First-principles data

Formula; Space group; System; Method; Remark; Formation energy E_f [eV]
trigonal ordered Hg0.25Zn0.75Te; P3m1; neutral Hg on the Zn site (Hg(Zn)) (site 1 of 3), 32-atom cell, from the pure elements; PET-OMat-S (machine-learned potential); -; 0.7
tetragonal strontium molybdate; -; neutral Sr vacancy (V(Sr)), 24-atom cell, from the pure elements; PBE; -; 10.8
monoclinic Ti4Mo4C5; Cm; neutral Ti vacancy (V(Ti)) (site 1 of 3), 26-atom cell, from the pure elements; vdW-DF2; doubtful: it includes the strain energy of another functional's geometry; 3.5
rhombohedral GeBiSbTe4; R3m; neutral Te on the Sb site (Te(Sb)), 28-atom cell, from the pure elements; rev-vdW-DF2; -; 0.9